{"compound": "GeSe", "system": "Te_Se in a sheet, 1/18 substitution", "method": "DFT-LDA", "E_vac − E_VBM [eV]": 4.8}
{"compound": "BN", "system": "Ge_B in a sheet, 1/16 substitution", "method": "DFT (PBEsol)", "remark": "doubtful", "E_vac − E_VBM [eV]": 5.1}
{"compound": "full-Heusler Ni2MnSn (110)", "system": "slab thickness = 4.3 Å", "method": "DFT (PBE)", "density of electronic states g(E) within roughly 0.2 eV on either side of the Fermi level [states/eV per atom]": 0.792, "spin polarization P close to the Fermi level [%]": -17.38, "largest atomic spin magnetic moment [Bohr magnetons]": 3.699}
{"compound": "W2GeSi", "space_group": "P-6m2", "system": "(11-20) surface, 4.7 Å film", "method": "DFT (PBEsol)", "vacuum work function [eV]": 4.6}
{"compound": "trigonal Li2ZrF6", "system": "V_Li^0, 27 atoms per supercell", "method": "DFT (PBEsol)", "mean radial displacement of the defect's first coordination shell (positive outward) [Å]": 0.121, "maximum host-atom displacement [Å]": 0.141}
{"compound": "mackinawite (FeS)", "system": "two-dimensional crystal, 1 monolayer", "method": "PBE+rVV10L", "vacuum work function [eV]": 4.9}
{"compound": "GeSi2N4", "space_group": "#6", "system": "Al_Si (site 1 of 4), 1/12 substitution", "method": "r2SCAN meta-GGA", "remark": "doubtful: the moment doesn't fit the electron count, so bands are partly filled on this k-mesh", "computed widest DOS gap near the Fermi level EF [eV]": 3.949, "computed E_LUMO − E_HOMO [eV]": 0.000}
{"compound": "LiIr", "space_group": "P-6m2", "system": "(11-20) surface, 6.6 Å film", "method": "DFT (PBEsol)", "surface energy γ [J m-2]": 2.2}
{"compound": "rhombohedral BiAlO3", "space_group": "R3c", "system": "(11-20) surface, 5.4 Å film", "method": "HSE06@PBE", "E_vac − E_VBM [eV]": 5.7}
{"compound": "YNi2Ge2", "space_group": "#139", "method": "DFT-LDA", "density of electronic states g(E) within roughly 0.2 eV on either side of the Fermi level [states/eV per atom]": 0.671}
{"compound": "PtP2SnSe6", "space_group": "#5", "method": "r2SCAN meta-GGA", "remark": "doubtful: it includes the strain energy of another functional's geometry", "E_form [eV per atom]": -0.2}
{"compound": "Hf2Ta3NbN6", "space_group": "#187", "system": "B_i^0, 48-site supercell, all Δμ = 0 relative to the elemental phases", "method": "DFT (PBEsol)", "energy of formation [eV]": 3.8}